First-principles data

Q: What does rev-vdW-DF2 give for *CHCHCHCHCCH + *O → *CHCCHCHCCH + *OH on Mo(111)?
A: The stretched C-H bond length in the TS geometry (bond breaking) is 1.38 Å, the d(H–O) at the transition state for the incipient bond is 1.31 Å, the imaginary frequency of the transition state (magnitude, rigid slab) is 1399 1/cm, the net charge on the adsorbate at the saddle point (Bader partitioning) is -3.46 e and the zero-point energy contribution to the forward activation barrier is -0.16 eV.

Q: What does HSE06 on r²SCAN geometries give for an O atom (neighbours In at 2.02 Å (which has 6 O), In at 2.15 Å (7 O), In at 2.16 Å (5 O), In at 2.30 Å (4 O); 3.28 Å from the defect) at an O vacancy holding one H (charge -1; as H on metal; the missing O was bonded to 3 In and 1 Ga; nearest metals In at 2.0 Å, Ga at 2.1 Å, In at 2.2 Å, In at 2.4 Å and Ga at 3.2 Å) in amorphous In-Ga mixed oxide with a molar In-to-Ga ratio of 1:1 (remark: such values missed their lab check; a learned potential made the glass; it may ionize in a larger cell; metals trap two of the electrons, and in HSE06 such forms are almost never as stable as charge +1; the sign means little, as η is near 1)?
A: The ¹⁷O quadrupolar coupling constant C_Q is 2.45 MHz and the electric-field-gradient (EFG) asymmetry η is 0.98.

Q: What does r²SCAN ΔSCF on r²SCAN+rVV10 geometries give for a surface Al atom (bonded to 3 N and F; 1.9 Å below the adsorbate-free surface's top heavy atom; one of 2 alike) beside reacted SiCl4 (split into Cl3Si (on F) and Cl (on Al)) on AlN(0001), with three F for every four top Al atoms (coverage 1.00 per nm²) (remark: its lab check passed, but had no case like this; the slab has an unscreened polarization field; the slab's own field lowers the top's lines by roughly 0.55 eV against the substrate's; other products may be lower)?
A: The Al 2p3/2 core-level shift with respect to the substrate line is 0.77 eV and the Al 2p3/2 BE shift from the substrate line (initial-state part only) is 0.54 eV.

Q: What does LAK on r²SCAN geometries give for a Ga atom (bonded to 4 O at 1.82 to 1.86 Å) (the 3rd highest in coupling of 3 such) in amorphous Ga-Zn oxide (Ga:Zn = 5:1) (defect-free, quenched sample 1) (remark: such values missed their lab check; a learned potential made the glass)?
A: The ⁷¹Ga quadrupolar coupling constant C_Q is -8.0 MHz.